Crystal	Space group	System	Theory	Remark	Result
tantalum chromium nitride (TaCrN)	P4/nmm	same cell size and shape as ZrCrN	DFT-PBEsol	-	average DOS within approximately ±0.2 eV of the Fermi level 0.460 states/eV per atom
rubidium iridium sulfide (RbIrS2)	R-3m	-	vdW-DF-cx	-	average volume per atom 21 A^3/atom
beryllium lead sulfide (BePb3S4)	I-42m	-	DFT-r2SCAN	-	softest optical mode frequency at q = 0 (negative if unstable) -69.03 1/cm
WRu2Ni intermetallic	P4/mmm	-	r2SCAN+rVV10	-	formation energy 0.0 eV atom⁻¹
GaB3Sb2As2	Cm	-	PET-OMAD-S (machine-learned potential)	-	softest optical mode frequency at q = 0 (negative if unstable) 68.36 1/cm
TlAgTe	P-6m2	-	DFT-PBEsol	-	VRH shear modulus G 12.87 GPa; Young's modulus (Voigt–Reuss–Hill average) 34.58 GPa; C11 82.67 GPa; C12 58.97 GPa; C13 18.09 GPa; C33 33.83 GPa
vanadium hafnium tungsten sulfide (V2HfWS8)	Pmm2	-	r2SCAN+D3(BJ)	-	average DOS within approximately ±0.4 eV of the Fermi level 0.343 states/eV per atom; near-EF spin polarization 25.79 %; highest spin moment of any atom 0.975 Bohr magnetons
hafnium selenide (HfSe2)	Pca21	-	DFT-PBEsol	without LO-TO splitting	maximum zone-center phonon frequency (no LO-TO splitting) 235 1/cm
RuPtNiAl3 intermetallic	P4mm	-	DFT-r2SCAN	-	300 K lattice-scattering resistivity in the basal plane 9.754 μΩ cm; c-axis resistivity due to electron-phonon scattering at 300 K 14.98 μΩ cm; e-ph coupling constant 0.310; conduction-electron mean free path at 300 K 18.84 nm
cesium lead indium chloride (CsPbInCl6)	P312	-	MACE-MPA-0 (machine-learned potential)	-	bulk modulus K 9 GPa
Y2S2Te	P-3m1	-	DFT-r2SCAN	-	effective mass of electrons 0.61 m₀
ordered LaZn0.5Cd0.5	Pmm2	-	DFT-HSE06	-	calculated energy band gap 0.0 eV